Computed values

crystal & symmetry & system & functional & remark & result \\
\hline
InP & F$\bar{4}$3m & under (110)[1$\bar{1}$0] shear, all other stress components relaxed & r²SCAN & - & strain energy (at 42% shear strain) 262.6 meV/atom; strain energy (at 45.5% shear strain) 300.7 meV/atom; strain energy (at 49% shear strain) 340.2 meV/atom; strain energy (at 52.5% shear strain) 380.4 meV/atom; strain energy (at 56% shear strain) 421.7 meV/atom \\
SiO$_{2}$ & P3$_{1}$21 & low-quartz structure, shear plane (10$\bar{1}$1), shear direction [$\bar{1}$2$\bar{1}$0], all other stresses zero & r²SCAN & the indices depend on the axes' setting, which may be turned 180° about c from the usual one & strain energy (at 21% shear strain) 99.4 meV/atom; strain energy (at 24.5% shear strain) 136.3 meV/atom; strain energy (at 28% shear strain) 180.1 meV/atom; strain energy (at 31.5% shear strain) 230.7 meV/atom; strain energy (at 33.2% shear strain) 258.6 meV/atom; strain energy (at 35% shear strain) 287.8 meV/atom \\
TaN & P$\bar{6}$m2 & WC-type, uniaxial strain perpendicular to (11$\bar{2}$0), lateral lattice parameters fixed & r²SCAN & - & strain energy (at 1.2% tensile strain) 3.2 meV/atom; strain energy (at 3% tensile strain) 19.1 meV/atom; strain energy (at 6% tensile strain) 72.1 meV/atom; strain energy (at 9% tensile strain) 152.6 meV/atom; strain energy (at 12% tensile strain) 254.5 meV/atom; strain energy (at 15% tensile strain) 372.8 meV/atom \\
Ru & P63/mmc & in shear on (10-10) along [0001], other stresses relaxed & r²SCAN & - & strain energy (at 14.9% shear strain) 151.8 meV/atom; strain energy (at 15.8% shear strain) 164.2 meV/atom; strain energy (at 17.5% shear strain) 183.5 meV/atom \\
GaN & P63mc & ordered alloy with In on 1 of 6 Ga sites, wurtzite structure, neutral Ga5InN6 cell of symmetry P31m, in shear on (10-10) along [-12-10], other stresses relaxed & r²SCAN & - & strain energy (at 21% shear strain) 148.6 meV/atom; strain energy (at 24.5% shear strain) 193.8 meV/atom; strain energy (at 28% shear strain) 240.8 meV/atom; strain energy (at 31.5% shear strain) 287.3 meV/atom \\
Al$_{2}$O$_{3}$ & R$\bar{3}$c & corundum phase, under uniaxial tensile stress in the [10$\bar{1}$1] direction & r²SCAN & - & strain energy (at 13.9% tensile strain) 149.1 meV/atom; strain energy (at 15% tensile strain) 166.3 meV/atom; strain energy (at 16.2% tensile strain) 186.2 meV/atom; strain energy (at 17.5% tensile strain) 205.3 meV/atom \\
Si & Fd-3m & ordered alloy with Sb on 1 of 16 Si sites, neutral Si15Sb cell of symmetry F-43m, in shear on (111) along [11-2], other stresses relaxed & r²SCAN & - & strain energy (at 21% shear strain) 86.0 meV/atom; strain energy (at 24.5% shear strain) 117.2 meV/atom; strain energy (at 28% shear strain) 151.7 meV/atom; strain energy (at 31.5% shear strain) 188.4 meV/atom; strain energy (at 35% shear strain) 226.1 meV/atom; strain energy (at 38.5% shear strain) 263.9 meV/atom \\
TiSi$_{2}$ & Fddd & C54 phase, b < a < c, uniaxial tension along [100], all other stress components relaxed & r²SCAN & - & strain energy (at 1% tensile strain) 1.4 meV/atom; strain energy (at 2.5% tensile strain) 8.3 meV/atom; strain energy (at 5% tensile strain) 30.9 meV/atom; strain energy (at 7.5% tensile strain) 64.1 meV/atom; strain energy (at 8.8% tensile strain) 83.8 meV/atom; strain energy (at 10% tensile strain) 105.1 meV/atom \\
BAs & F$\bar{4}$3m & tensile loading in the [111] direction, uniaxial stress state & r²SCAN & - & strain energy (at 15% tensile strain) 234.0 meV/atom; strain energy (at 16.2% tensile strain) 263.5 meV/atom; strain energy (at 17.5% tensile strain) 291.9 meV/atom \\
GaAs & F$\bar{4}$3m & uniaxial strain ⊥ (111), zero transverse strain & r²SCAN & past the first instability in r2SCAN & strain energy (at 15% tensile strain) 177.1 meV/atom; strain energy (at 16.5% tensile strain) 204.2 meV/atom; strain energy (at 18% tensile strain) 230.5 meV/atom \\
SiC & P6$_{3}$mc & polytype 4H, tensile axis [10$\bar{1}$1], other σ$_{ij}$ = 0 & r²SCAN & - & strain energy (at 1% tensile strain) 1.5 meV/atom; strain energy (at 2.5% tensile strain) 9.2 meV/atom; strain energy (at 5% tensile strain) 35.6 meV/atom; strain energy (at 7.5% tensile strain) 77.2 meV/atom; strain energy (at 10% tensile strain) 131.8 meV/atom; strain energy (at 12.5% tensile strain) 197.2 meV/atom \\
W & Im$\bar{3}$m & uniaxial strain ⊥ (111), zero transverse strain & r²SCAN & - & strain energy (at 36% tensile strain) 1453.6 meV/atom; strain energy (at 39% tensile strain) 1611.0 meV/atom \\
Ta & Im$\bar{3}$m & tensile loading in the [221] direction, uniaxial stress state & r²SCAN & past the first instability in r2SCAN & strain energy (at 22.5% tensile strain) 324.1 meV/atom; strain energy (at 25% tensile strain) 385.0 meV/atom; strain energy (at 27.5% tensile strain) 448.3 meV/atom; strain energy (at 30% tensile strain) 512.5 meV/atom; strain energy (at 32.5% tensile strain) 575.7 meV/atom; strain energy (at 35% tensile strain) 635.8 meV/atom \\
WSi$_{2}$ & I4/mmm & C11b structure, (013)[100] shear, all other stress components relaxed & r²SCAN & - & strain energy (at 19% shear strain) 288.8 meV/atom; strain energy (at 21% shear strain) 337.3 meV/atom; strain energy (at 24.5% shear strain) 410.1 meV/atom \\
Al & Fm$\bar{3}$m & under (110)[1$\bar{1}$0] shear, all other stress components relaxed & r²SCAN & past the first instability in r2SCAN & strain energy (at 20% shear strain) 70.0 meV/atom; strain energy (at 21% shear strain) 76.4 meV/atom; strain energy (at 21.9% shear strain) 81.9 meV/atom; strain energy (at 22.8% shear strain) 87.2 meV/atom; strain energy (at 24.5% shear strain) 96.8 meV/atom \\
LiTaO$_{3}$ & R3c & structure type LiNbO$_{3}$, shear plane (0001), shear direction [1$\bar{1}$00], other σ$_{ij}$ = 0 & r²SCAN & - & strain energy (at 1.4% shear strain) 0.6 meV/atom; strain energy (at 3.5% shear strain) 3.8 meV/atom; strain energy (at 7% shear strain) 14.4 meV/atom; strain energy (at 10.5% shear strain) 30.1 meV/atom; strain energy (at 12.2% shear strain) 39.2 meV/atom; strain energy (at 14% shear strain) 48.7 meV/atom \\